Calculated properties

r2SCAN+rVV10 predicts that Sn3O5Te (Pca21) has a heat of formation of -1.60 eV atom⁻¹.
r2SCAN+rVV10 gives Ga(CO₃)F (Pna2₁, #33) a heat of formation of -1.93 eV atom⁻¹.
r2SCAN+rVV10 predicts that TaSe (P2₁/m, #11) has a heat of formation of -0.72 eV atom⁻¹.
r2SCAN predicts that RbW₄O₁₂ (Im3̄m, #229) has a heat of formation of -2.27 eV atom⁻¹.
r2SCAN predicts that In₂Sn₃Si₂ (P1, #1) has a heat of formation of 0.06 eV atom⁻¹.
r2SCAN gives GdIn₃O₆ (Pc, #7) a heat of formation of -2.29 eV atom⁻¹.
r2SCAN predicts that SrScZrN₃ (Imm2, #44) has a heat of formation of -1.73 eV atom⁻¹.
r2SCAN+U predicts that SrCoO₂ (Fdd2, #43) has a heat of formation of -2.08 eV atom⁻¹.
r2SCAN+rVV10 predicts that ZrMoO₅ (P2₁2₁2₁, #19) has a heat of formation of -2.75 eV atom⁻¹.
r2SCAN predicts that Si8C7ONH (P3m1) has a heat of formation of -0.57 eV atom⁻¹.
r2SCAN+rVV10 gives MgSc₂WTe₆ (P1, #1) a heat of formation of -0.84 eV atom⁻¹.
r2SCAN gives Cr₃CoNiGeC (F4̄3m, #216) a heat of formation of -0.06 eV atom⁻¹.
r2SCAN gives Cu₃GaO₃ (P1, #1) a heat of formation of -1.05 eV atom⁻¹.
r2SCAN gives Ca2Os2O7 (Fd-3m) a heat of formation of -2.01 eV atom⁻¹.
r2SCAN predicts that MnFeGe (Pnma) has a heat of formation of -0.16 eV atom⁻¹.
r2SCAN gives ZnRh₂O₅ (Pmn2₁, #31) a heat of formation of -1.10 eV atom⁻¹.
r2SCAN predicts that TiGaSn (P4/mmm, #123) has a heat of formation of -0.29 eV atom⁻¹.
r2SCAN+rVV10 gives P₂Te₃ (P2/m, #10) (nonmagnetic calculation) a heat of formation of 0.08 eV atom⁻¹.
r2SCAN predicts that YFeSiH (P4/nmm, #129) has a heat of formation of -0.64 eV atom⁻¹.
r2SCAN+rVV10 gives MgW₂CoP₄ (P3m1, #156) a heat of formation of -0.48 eV atom⁻¹.
r2SCAN gives Ni6AlSi (P-6m2) a heat of formation of -0.40 eV atom⁻¹.
r2SCAN+U gives Rb₂Li₅TlCo₆W₄O₂₂ (P3, #143) a heat of formation of -1.89 eV atom⁻¹.
r2SCAN gives MoBe₃ (R3̄m, #166) a heat of formation of -0.26 eV atom⁻¹.
r2SCAN+rVV10 gives Ti₂VTeSe₄ (P1̄, #2) a heat of formation of -1.16 eV atom⁻¹.
r2SCAN gives Y₃CuO₅ (C2/m, #12) a heat of formation of -3.24 eV atom⁻¹.
r2SCAN+rVV10 predicts that KNaTiF6 (Pna21) has a heat of formation of -3.53 eV atom⁻¹.
r2SCAN+U gives Al2RuVO6 (R32) a heat of formation of -2.58 eV atom⁻¹.
r2SCAN+rVV10 gives Ag₃ZrNbS₅ (Cm, #8) a heat of formation of -0.88 eV atom⁻¹.
r2SCAN predicts that Ru3Ge2 (P21) has a heat of formation of -0.16 eV atom⁻¹.
r2SCANh predicts that lithium aluminium hydride (P2₁/c, #14) has a heat of formation of -0.24 eV atom⁻¹. In the lab, LiAlH4 (monoclinic, P21/c) shows a formation enthalpy of -117 kJ/mol (298.15 K).
r2SCAN+rVV10 gives HfSnMoTe6 (Pm) a heat of formation of -0.39 eV atom⁻¹.
r2SCAN gives MgHfMn₂ (P4/mmm, #123) a heat of formation of 0.09 eV atom⁻¹.